an unsupported 6-cation-layer ZrO$_{2}$ (010) slab cleaved from the antipolar Pbca phase (indexed using lattice parameters 10.1, 5.3 and 5.1 Å, applied biaxial strain of -1.5%, nothing adsorbed) was studied in r2SCAN+rVV10 (remark: not checked against measurements), where its average metal–oxygen bond distance for surface O bonded to 2 cations equals 1.99 Å, its mean Bader charge of 2-coordinate oxygen at the surface equals -1.24 e, its average metal–oxygen bond distance for surface O bonded to 3 cations equals 2.15 Å and its mean Bader charge of 3-coordinate oxygen at the surface equals -1.34 e.
Within r2SCAN+rVV10, a free-standing (100) film of 6 cation layers cut from monoclinic (P21/c) HfO2 (at -1.5% biaxial strain, bare) (remark: not checked against measurements) is found to have an average metal–oxygen bond distance for surface O bonded to 2 cations of 1.97 Å, a mean Bader charge of 2-coordinate oxygen at the surface of -1.22 e, an average metal–oxygen bond distance for surface O bonded to 4 cations of 2.21 Å and a mean Bader charge of 4-coordinate oxygen at the surface of -1.37 e.
an unsupported 7-cation-layer Hf$_{0.5}$Zr$_{0.5}$O$_{2}$ (011) slab cleaved from the centrosymmetric orthorhombic Pbcn phase (indices defined for lattice constants 4.9, 5.7, 5.2 Å, hafnium and zirconium occupying alternate planes, nothing adsorbed) was studied in r2SCAN+rVV10 (remark: not checked against measurements), where its mean M–(μ_2-O) bond distance on the face with the higher vacuum energy level equals 1.98 Å, its ⟨q$_{Bader}$⟩ of O bound to 2 cations at the higher-E$_{vac}$ surface equals -1.25 e, its mean M–(μ_3-O) bond distance on the face with the higher vacuum energy level equals 2.07 Å and its ⟨q$_{Bader}$⟩ of O bound to 3 cations at the higher-E$_{vac}$ surface equals -1.32 e.